Simulation summary

Q: What does PET-OMat-S (machine-learned potential) give for the (11-20) ZnSiSb2 surface [R3m] (8.6 Å thick)?
A: The γ_surf is 0.4 J m-2.

Q: What does DFT-PBE give for the (110) tetragonal MoSi2 surface (9.1 Å thick)?
A: The average distance from each atom to its closest neighbor is 2.551 Å, the distance between the top and bottom atomic planes of the slab is 6.820 Å and the minimum nearest-neighbour distance is 2.525 Å.

Q: What does PW91 give for YScPt2Bi2 [P-4m2]?
A: The mean atomic volume is 24 Å³ per atom.

Task: estimate the HSEsol result for a 2D slab of ordered SnS1.5Se0.5 [Pm] (3 layers thick) (remark: doubtful).
Answer: ionization energy 6.6 eV